Computed values

formula & case & functional & Wiberg bond order from Ru to HS & lowest Wiberg bond order from Ru to water & highest Wiberg bond order from Ru to water \\
\hline
[Ru(HS)(H$_{2}$O)$_{5}$]2+ in water & octahedral, doublet; ligand, in any protonation state: sulfide & ωB97M-V/SMD//B3LYP-D4 with no outer waters & 1.05 & 0.22 & 0.36 \\